Simulation summary

* Mg$_{2}$Si$_{2}$As$_{3}$P (C2, no. 5), at 600 K: r2SCAN lattice contribution to the thermal conductivity along a within one grain of size 100 nm 3.9 W/(m K), b-axis κ$_{ph}$ within one 100 nm crystallite 4.1 W/(m K), lattice thermal conductivity κ$_{L}$ of an individual 100 nm crystallite along the c axis 3.9 W/(m K)
* CaMo2O4 (Pmmn), at 600 K: r2SCAN+U lattice contribution to the thermal conductivity along a within one grain of size 100 nm 3.8 W/(m K), b-axis κ$_{ph}$ within one 100 nm crystallite 2.4 W/(m K), lattice thermal conductivity κ$_{L}$ of an individual 100 nm crystallite along the c axis 5.6 W/(m K)
* CrRb$_{2}$F$_{5}$ (Pnma, no. 62), at 300 K: r2SCAN+U lattice contribution to the thermal conductivity along a within one grain of size 100 nm 0.70 W/(m K), b-axis κ$_{ph}$ within one 100 nm crystallite 1.3 W/(m K), lattice thermal conductivity κ$_{L}$ of an individual 100 nm crystallite along the c axis 0.58 W/(m K)
* RhGdSr$_{3}$O$_{6}$ (R-3c, no. 167), at 600 K: r2SCAN lattice contribution to the thermal conductivity along a within one grain of size 100 nm 1.8 W/(m K), b-axis κ$_{ph}$ within one 100 nm crystallite 1.8 W/(m K), lattice thermal conductivity κ$_{L}$ of an individual 100 nm crystallite along the c axis 3.0 W/(m K)
* Sn$_{2}$TeSe$_{3}$ (Pm, no. 6), at 300 K: r2SCAN+rVV10 lattice contribution to the thermal conductivity along a within one grain of size 100 nm 0.51 W/(m K), b-axis κ$_{ph}$ within one 100 nm crystallite 4.1 W/(m K), lattice thermal conductivity κ$_{L}$ of an individual 100 nm crystallite along the c axis 4.0 W/(m K)
* SnRhAuS$_{3}$ (Cmcm, no. 63), at 300 K: r2SCAN (remark: metallic, and in good metals electrons carry most of the heat; the lattice part leaves out scattering by electrons, so may be too high) lattice contribution to the thermal conductivity along a within one grain of size 100 nm 1.7 W/(m K), b-axis κ$_{ph}$ within one 100 nm crystallite 0.41 W/(m K), lattice thermal conductivity κ$_{L}$ of an individual 100 nm crystallite along the c axis 1.2 W/(m K)
* Sn$_{2}$CaF$_{6}$ (C2/c, no. 15), at 300 K: r2SCAN lattice contribution to the thermal conductivity along a within one grain of size 100 nm 1.3 W/(m K), b-axis κ$_{ph}$ within one 100 nm crystallite 1.1 W/(m K), lattice thermal conductivity κ$_{L}$ of an individual 100 nm crystallite along the c axis 1.3 W/(m K)
* ErTlP$_{2}$Se$_{6}$ (P2$_{1}$, no. 4), at 600 K: r2SCAN+rVV10 lattice contribution to the thermal conductivity along a within one grain of size 100 nm 0.40 W/(m K), b-axis κ$_{ph}$ within one 100 nm crystallite 0.42 W/(m K), lattice thermal conductivity κ$_{L}$ of an individual 100 nm crystallite along the c axis 0.25 W/(m K)